First-principles data

compound & space group & method & mean atomic volume [Å3/atom] \\
\hline
ordered Ga$_{0.5}$Al$_{0.5}$N & Pmn2$_1$ & PBEsol & 10.9 \\
Na5LiS6 & Amm2 & r2SCAN & 21.5 \\